r2SCAN gives La₃YSn₁₂ (space group P4/mmm, tetragonal) a reflectance at a wavelength of 450 nm of 68 %, a reflectance at a wavelength of 550 nm of 72 %, a reflectance at a wavelength of 633 nm of 71 % and a reflectance at a wavelength of 650 nm of 71 %. r2SCAN predicts that FeCu₅Al₂ (space group P4/mmm, tetragonal) has a reflectance at a wavelength of 450 nm of 50 %, a reflectance at a wavelength of 550 nm of 61 %, a reflectance at a wavelength of 633 nm of 68 % and a reflectance at a wavelength of 650 nm of 70 %. r2SCAN gives SmMgIn (space group P6̄2m, hexagonal) a reflectance at a wavelength of 450 nm of 51 %, a reflectance at a wavelength of 550 nm of 62 %, a reflectance at a wavelength of 633 nm of 58 % and a reflectance at a wavelength of 650 nm of 58 %. r2SCAN predicts that Ta₂FeNi (space group Amm2, orthorhombic) has a reflectance at a wavelength of 450 nm of 53 %, a reflectance at a wavelength of 550 nm of 54 %, a reflectance at a wavelength of 633 nm of 56 % and a reflectance at a wavelength of 650 nm of 56 %.